DFT results

When monoclinic Fe3Pb4 (C2/m) is calculated with DFT-r2SCAN, the ⟨dNN⟩ (Pb site, 5-fold coordination) is 2.858 angstrom.
When monoclinic Ba2Mg6PbSi2 (Cm) is calculated with DFT-r2SCAN, the ⟨dNN⟩ (Pb site, 5-fold coordination) is 2.957 angstrom.